| Formula | Space group | Method | Remark | Energy of mixing from SnPS3 and SnAsS3 in the R-3 structure [meV/atom] |
|---|---|---|---|---|
| Sn2AsPS6 | #146 | optB88-vdW | doubtful: the cell and its end members may not have kept one structure | -0.222 |